Computed values

1. MgCdZn$_{2}$O$_{4}$ (Pm), neutral O self-interstitial (O$_{i}$), simulation box of 32 atoms: r2SCAN maximum atomic displacement in the host lattice 0.833 Å
2. Hf$_{3}$Zr$_{2}$Se$_{10}$ (P$\bar{3}$m1), neutral H in an interstitial position (H$_{i}$), simulation box of 45 atoms: PBE+D3(BJ) maximum atomic displacement in the host lattice 0.147 Å
3. Ga2TeSe (P-3m1), neutral Cu interstitial, 32-atom cell: PBE+D3(BJ) maximum atomic displacement in the host lattice 0.318 Å
4. HfGeO4 (I41/a), neutral O vacancy, 24-atom cell: PBE maximum atomic displacement in the host lattice 0.320 Å